Relaxed structures from a DFT study of As on Ga's site near the interface of HfO2 on GaAs(110)

They can include metastable forms and reference structures, such as a clean host or a free molecule. Learned potentials proposed many of the starting structures, and made any amorphous part.

A periodic cell (As97Ga95H8Hf78O156, charge -2), relaxed in HSE06:
434
Lattice="11.3358 12.0234 0 -11.3358 12.0234 0 -0.0142 0.5917 27.5038" pbc="T T T"
As -4.326 12.148 0.004
Ga -3.185 14.316 0.109
Ga 8.306 14.309 0.116
As -10.086 12.14 0.31
As 1.167 12.131 0.342
As -4.441 16.432 0.29
As 6.89 16.364 0.283
As 1.323 4.069 0.431
Ga -8.517 14.095 0.436
As 1.323 16.05 0.444
Ga -2.684 10.379 0.486
Ga 8.73 10.374 0.469
Ga 2.795 14.021 0.468
Ga -2.881 6.154 0.625
Ga -8.68 10.161 0.577
Ga -2.744 18.155 0.633
As 1.252 8.096 0.685
As -4.036 8.317 0.66
As 7.479 8.262 0.653
As 1.295 20.103 0.726
Ga 2.62 6.082 0.775
Ga 2.619 18.041 0.806
As 4.79 10.181 1.147
Ga 2.36 10.228 1.337
Ga 5.857 12.128 2.133
As -1.492 2.195 2.233
Ga -5.514 12.232 2.209
As -1.623 14.276 2.196
Ga 0.023 0.233 2.416
Ga 5.691 8.376 2.446
As -7.036 10.249 2.385
Ga -0.126 12.339 2.375
As 4.302 14.078 2.418
As -7.048 14.179 2.419
Ga 5.638 16.154 2.411
Ga -5.703 16.255 2.416
Ga -0.012 4.106 2.475
As 4.324 6.291 2.48
Ga -5.657 8.235 2.519
As -1.41 10.253 2.549
Ga -0.027 16.104 2.475
As 4.316 18.212 2.508
As -1.447 6.105 2.558
Ga -0.163 8.158 2.638
As -1.361 18.154 2.607
As -1.367 22.283 2.57
Ga -0.085 20.231 2.715
As 2.61 10.263 3.784
As 7.026 12.176 4.348
Ga 8.484 14.149 4.311
Ga -2.865 14.22 4.326
As 1.482 4.228 4.418
Ga -8.475 10.25 4.415
As -4.275 12.21 4.359
As 1.294 12.249 4.394
As -9.897 12.261 4.44
Ga 2.925 14.113 4.449
Ga -8.424 14.228 4.45
As 1.474 16.13 4.418
As -4.29 16.214 4.435
As 7.058 16.155 4.428
Ga -2.889 6.141 4.519
Ga 2.881 6.284 4.477
As -4.248 8.195 4.511
As 7.048 8.238 4.505
As 1.361 8.257 4.514
Ga -2.863 10.227 4.498
Ga 8.474 10.23 4.506
Ga -2.903 18.23 4.51
Ga 2.85 18.184 4.49
As 1.477 20.227 4.563
As -1.415 2.191 6.34
As -1.417 14.208 6.346
Ga 0.025 4.189 6.393
As -7.087 10.213 6.442
As 4.155 10.181 6.428
Ga 5.644 12.08 6.41
Ga -5.661 12.21 6.379
Ga 0.019 16.202 6.395
Ga 5.661 16.153 6.448
Ga 0.013 0.197 6.456
As -1.4 6.198 6.468
As 4.284 6.244 6.497
Ga -5.679 8.197 6.487
Ga 5.654 8.306 6.543
As -1.428 10.21 6.501
Ga 0.005 12.198 6.501
As 4.276 14.137 6.486
As -7.067 14.214 6.483
Ga -5.681 16.237 6.457
As -1.409 18.212 6.464
As 4.274 18.189 6.492
Ga 0.01 20.223 6.531
As -1.395 22.231 6.49
Ga 0.008 8.231 6.564
As 1.454 4.202 8.386
As -4.232 12.197 8.374
As 7.125 12.187 8.373
Ga -2.83 14.219 8.36
Ga 8.52 14.201 8.365
As 1.453 16.207 8.385
Ga -2.832 6.184 8.462
Ga 2.858 6.213 8.492
As -4.25 8.203 8.482
As 1.461 8.22 8.534
As 7.125 8.201 8.503
Ga -8.508 10.217 8.453
Ga -2.811 10.194 8.517
Ga 2.943 10.214 8.493
Ga 8.552 10.194 8.516
As -9.93 12.213 8.497
As 1.428 12.175 8.517
Ga -8.498 14.2 8.476
Ga 2.836 14.175 8.467
As -4.251 16.219 8.456
As 7.086 16.197 8.451
Ga -2.812 18.215 8.478
Ga 2.861 18.209 8.5
As 1.445 20.208 8.516
As -1.354 2.214 10.347
Ga -5.669 12.2 10.348
As -1.36 14.229 10.339
Ga 0.066 4.209 10.373
Ga 5.689 12.186 10.351
Ga -5.71 16.217 10.445
Ga 0.071 16.219 10.376
Ga 5.628 16.193 10.442
As -1.408 6.18 10.458
As 4.26 6.226 10.527
Ga 0.056 8.148 10.531
Ga -5.694 8.235 10.462
Ga 5.664 8.246 10.474
As -7.139 10.224 10.477
As -1.345 10.164 10.52
Ga 0.027 12.207 10.548
As -7.1 14.192 10.49
As 4.239 14.172 10.485
As -1.39 18.193 10.469
As 4.26 18.23 10.528
Ga 0.06 20.169 10.539
As -1.327 22.19 10.525
As 4.212 10.225 10.56
Ga -11.309 12.216 10.554
As -4.056 12.19 12.207
As 7.291 12.19 12.222
As 1.531 4.18 12.336
Ga -2.841 14.308 12.251
Ga 8.501 14.308 12.262
As 1.534 16.188 12.338
Ga -2.954 6.215 12.361
As -4.307 16.224 12.443
As 7.025 16.218 12.444
Ga -2.941 18.239 12.369
As -4.314 8.233 12.464
As 7.038 8.232 12.48
Ga -2.769 10.124 12.503
Ga 8.581 10.125 12.509
Ga -8.597 10.213 12.501
Ga 2.741 10.21 12.547
As 1.451 8.118 12.583
Ga 2.918 14.147 12.587
Ga -8.423 14.161 12.59
As 1.462 20.138 12.578
Ga 2.98 6.154 12.659
As -9.966 12.238 12.652
As 1.363 12.232 12.658
Ga 2.975 18.165 12.655
Ga -5.655 12.105 13.937
Ga 5.684 12.095 13.945
As -1.309 2.348 14.21
Ga 0 4.508 14.156
As -1.323 14.368 14.205
Ga 0 16.518 14.156
As -1.666 6.245 14.41
Ga -0.159 8.2 14.426
As -7.175 10.237 14.414
As -1.651 18.265 14.413
Ga -0.147 20.222 14.427
Ga -5.692 8.247 14.516
Ga 5.662 8.248 14.532
As 4.167 10.23 14.454
Ga -5.632 16.184 14.534
Ga 5.691 16.18 14.533
Ga -0.211 12.239 14.635
Ga 11.133 12.237 14.635
As -6.985 14.088 14.568
As 4.349 14.08 14.571
As -1.543 10.202 14.684
As -1.528 22.222 14.688
As 4.31 6.184 14.763
As 4.295 18.206 14.758
H -2.367 14.435 15.298
H 8.984 14.428 15.306
O 1.164 5.071 15.434
O 1.157 17.069 15.446
O -4.857 11.688 15.604
O 6.487 11.69 15.613
H -4.738 8.469 15.737
H 6.608 8.471 15.758
O -4.305 16.148 15.96
O 7.014 16.154 15.965
O 0.399 8.031 16.318
O 0.407 20.048 16.321
O 0.085 0.738 16.515
O 0.08 12.763 16.519
Hf -6.968 11.945 16.621
Hf 4.371 11.945 16.634
Hf -3.016 5.621 16.732
Hf -3 17.642 16.737
Hf 1.568 6.272 16.832
Hf 1.567 18.284 16.831
O -2.684 7.912 17.209
O -2.67 19.923 17.212
O -2.282 3.827 17.31
Hf -1.104 9.081 17.331
O -2.271 15.845 17.315
Hf -1.096 21.098 17.336
O -4.812 6.309 17.431
Hf -4.107 11.619 17.39
Hf 7.233 11.618 17.398
O -4.795 18.321 17.426
O -8.6 10.772 17.483
O 2.738 10.775 17.494
O -8.258 13.232 17.467
O -5.479 13.224 17.471
O 3.075 13.233 17.474
O 5.859 13.227 17.479
O 3.235 7.506 17.624
Hf -4.414 14.896 17.625
Hf 6.922 14.897 17.629
O 3.232 19.521 17.634
Hf -0.95 2.343 17.651
O 2.891 4.937 17.716
O -2.808 13.342 17.693
O 8.529 13.347 17.694
Hf -0.946 14.361 17.653
O 2.891 16.951 17.713
O -5.968 10.525 17.775
O 5.372 10.529 17.786
O -2.36 10.672 17.823
O 8.983 10.669 17.818
O -6.248 15.81 17.839
O 5.09 15.814 17.866
O 0.235 5.558 18.049
Hf 4.641 5.955 17.998
Hf 4.634 17.973 18.015
Hf -10.039 12.212 18.063
Hf 1.295 12.208 18.068
O 0.241 17.581 18.061
O 1.079 2.477 18.204
O 1.077 14.497 18.214
Hf -8.129 15.061 18.384
Hf 3.203 15.056 18.394
Hf -7.637 9.308 18.479
Hf 3.703 9.308 18.484
O -2.622 5.971 18.727
O 0.068 10.435 18.667
O -2.611 17.985 18.735
O 0.068 22.454 18.675
Hf -3.923 7.582 18.917
Hf -3.916 19.599 18.921
O -0.71 7.961 19.051
O -0.527 12.972 19.136
O 10.816 12.969 19.127
O -0.706 19.977 19.064
O -6.067 7.765 19.224
O 5.281 7.758 19.204
O -4.088 11.806 19.491
O 7.26 11.798 19.494
Hf -0.794 5.956 19.637
Hf -2.02 11.72 19.61
Hf 9.327 11.711 19.609
O -0.921 3.469 19.667
O -4.178 15.246 19.659
O 7.152 15.249 19.663
O -0.913 15.497 19.689
Hf -0.788 17.969 19.651
O 2.152 9.086 19.857
O -3.671 9.289 19.866
O 7.677 9.284 19.865
O 2.152 21.108 19.867
O 2.251 3.759 20.049
O -9.402 12.717 19.986
O 1.925 12.712 19.993
O -6.999 14.179 20.038
O 4.328 14.171 20.047
O -6.388 17.251 19.96
O 4.91 17.264 19.986
O 2.244 15.786 20.053
O -7.133 10.367 20.215
O 4.201 10.391 20.224
Hf 0.717 2.426 20.437
Hf 0.164 9.172 20.371
Hf 0.719 14.441 20.449
Hf 0.161 21.193 20.38
Hf -5.066 10.491 20.649
Hf 6.284 10.484 20.662
O -4.096 6.832 20.813
O -4.086 18.844 20.812
Hf -2.559 3.407 20.929
Hf -2.562 15.432 20.937
O 0.658 6.387 21.035
O -2.401 13.29 20.983
O 8.948 13.288 20.97
Hf -5.808 15.486 20.965
Hf 5.524 15.475 20.971
O -1.21 10.615 21.079
O 0.666 18.398 21.057
O -1.203 22.633 21.086
O -1.943 5.301 21.205
Hf 3.503 12.576 21.232
O -1.939 17.323 21.227
Hf 5.265 6.791 21.251
Hf -7.852 12.635 21.251
Hf 5.255 18.835 21.255
O 3.289 7.046 21.352
O 3.286 19.098 21.456
Hf 2.261 5.18 21.552
O -5.922 12.119 21.607
O 5.438 12.125 21.609
Hf 2.267 17.187 21.575
O -1.287 8.063 21.669
Hf -8.217 9.173 21.747
O -1.279 20.081 21.689
O 5.307 8.816 21.829
Hf 3.128 9.136 21.751
O -6.057 8.837 21.875
O 0.174 1.296 22.085
O 0.886 3.706 22.105
O 0.16 13.318 22.103
O 0.936 15.696 22.132
O -4.124 16.361 22.109
O 7.226 16.374 22.117
O 1.137 8.916 22.223
O -7.224 16.321 22.235
O 4.105 16.295 22.243
O 1.139 20.944 22.232
O -3.818 10.86 22.332
O 7.565 10.885 22.319
Hf -3.172 6.27 22.57
O 3.056 11.034 22.58
O -8.284 11.073 22.562
O 2.952 13.82 22.632
O -8.445 13.915 22.587
Hf -3.171 18.302 22.584
Hf -2.147 9.585 22.738
O -5.414 14.349 22.711
O 5.954 14.357 22.697
Hf -2.143 21.602 22.75
O -2.004 2.999 22.839
Hf -1.673 12.931 22.884
Hf 9.68 12.923 22.866
O -2.027 15.027 22.86
Hf 0.185 7.252 23.059
Hf 0.197 19.275 23.074
O -5.471 6.518 23.172
O -5.453 18.524 23.166
O -3.61 8.278 23.313
O -3.613 20.305 23.304
O 1.785 5.913 23.363
Hf -5.088 12.282 23.401
Hf 6.284 12.296 23.399
O 1.775 17.918 23.39
O -1.357 6.049 23.582
O -1.348 18.079 23.613
Hf 0.946 2.443 23.747
O 3.554 8.573 23.81
O -1.332 11.151 23.803
Hf 0.946 14.423 23.78
O -1.296 23.171 23.797
Hf 5.744 8.643 23.901
Hf -5.54 8.655 23.909
O -7.806 8.848 23.949
O -3.44 13.17 24.042
O 7.938 13.183 24.039
Hf -7.118 15.083 23.965
Hf 4.25 15.077 23.969
Hf -3.753 15.214 24.01
Hf 7.632 15.228 24.021
O -1.122 8.59 24.17
O 5.507 10.613 24.188
O -1.095 20.619 24.196
O -5.799 10.611 24.299
O -3.522 5.357 24.478
Hf 3.416 11.54 24.534
O -6.752 12.984 24.478
O 4.699 13.055 24.55
O -3.526 17.347 24.473
O -0.61 1.452 24.606
Hf -7.922 11.382 24.56
O -0.652 13.476 24.624
O -9.606 12.444 24.674
O 1.665 12.495 24.689
O 2.425 3.24 24.833
O 4.009 5.059 24.794
O 2.441 15.253 24.825
O 4.017 17.075 24.797
O 0.195 4.249 24.878
O 0.191 16.233 24.898
O -5.423 15.565 25.017
O 5.946 15.588 25.001
O 0.817 7.252 25.148
Hf -5.514 17.719 25.205
Hf 5.829 17.714 25.207
O 0.89 19.314 25.163
Hf 2.033 5.296 25.283
O 0.877 9.869 25.295
Hf 2.04 17.273 25.297
O 0.961 21.893 25.331
Hf -1.498 5.133 25.366
Hf -0.061 11.673 25.434
Hf -1.518 17.092 25.363
Hf -0.022 23.697 25.399
O -5.644 7.634 25.557
O 5.733 7.626 25.557
Hf 2.528 8.596 25.571
Hf 2.546 20.566 25.681
O -2.479 3.427 25.759
O -2.545 15.398 25.79
O 3.415 10.277 25.992
Hf -0.633 8.583 26.084
Hf -0.605 20.595 26.099
O -7.92 10.321 26.317
O 3.079 6.829 26.396
O 3.104 18.793 26.428
O -1.64 6.803 26.575
O -1.377 10.435 26.601
O -1.526 18.75 26.561
O -1.282 22.467 26.597
H 3.826 14.588 26.801
H -7.459 14.652 26.795
H 6.588 8.777 26.95
H -4.966 8.858 26.981
As 7.159 12.788 27.468
